Simulation summary

DFT-PBE predicts that Ga2Al3P3As2 (R3m) (+2.25% uniaxial strain along [0001]) has a calculated band gap of 1.10 eV. DFT-PBEsol predicts that Cs4 S4 Se1 (No. 215) (under biaxial strain of +3% in the (111) plane) has a calculated band gap of 1.48 eV. HSE06@PBE gives corundum-type In₂O₃ (under biaxial strain of -1% in the (0001) plane) a calculated band gap of 2.75 eV. Experiment gives unstrained In2O3 (corundum type, R-3c) a band gap of 3.0 eV (approximate). GW (G0W0 from PBE) predicts that cubic SrF2 (Fm-3m) (-0.8% biaxial strain in the (110) plane) has a calculated band gap of 10.20 eV. DFT-PBE gives GdFeO3-type LaVO₃ (+1% (001) biaxial strain, out-of-plane dimension fixed) a calculated band gap of 0.00 eV. Measurements on unstrained LaVO3 (perovskite, Pnma) find an optical gap of 1.0 eV (approximate value). PBEsol0 predicts that Cd1 Pb1 Se1 Te1 (No. 160) (+1.6% [0001] uniaxial strain) has a calculated band gap of 1.07 eV. LAK predicts that hexagonal Fe₃Sn (spin-unpolarized) has a calculated band gap of 0.00 eV. DFT-HSE06 predicts that GeSi2 (P-3m1) has a calculated band gap of 0.95 eV.